DFT results

We ran r2SCAN+rVV10 on R-3m Ti5Al2C3(0001) on R-3m KErS2(0001) (remark: this method failed a lab check: work of separation) and found that its work of separation W_sep is 0.32 J m-2.

When the L12 Ni3Si(110)/orthorhombic Al2TiO5(010) interface is calculated with r2SCAN+rVV10 (remark: this method failed a lab check: work of separation), the work of separation W_sep is 1.59 J m-2.